DFT results

strontium iron tungstate [P-1, #2] was studied in r²SCAN+U, where its total magnetic moment per atom equals 0.00 μB/atom.